Calculated properties

Q: What does DFT-HSE06 give for rutile TiO2 (P42/mnm) (+4.5% uniaxial strain along [110])?
A: The theoretical bandgap energy is 3.29 eV.
In the lab, unstrained TiO2 (rutile, P42/mnm) shows a band gap of 3.0 eV.

Task: estimate the DFT-PBEsol result for NiZnSn₂ (No. 164) (-1% biaxial strain in the (0001) plane).
Answer: theoretical bandgap energy 0.00 eV

Q: What does HSEsol give for Mg2CrSO8 (Amm2)?
A: The theoretical bandgap energy is 3.79 eV.

Q: What does DFT-r2SCAN give for PdNi₆AgIn₄ (No. 25)?
A: The theoretical bandgap energy is 0.00 eV.